DFT results

Cu₅Si₁₀Ge₂P₁₃ in Cm, widely separated impurity pair
functional: r2SCAN-L
remark: doubtful: it includes the strain energy of another functional's geometry
pair association energy (negative favors association): -0.320 eV

Sr₉YAg₄Zn₂ in Cm, middle pair
functional: optPBE-vdW
remark: doubtful: it includes the strain energy of another functional's geometry
pair association energy (negative favors association): 0.046 eV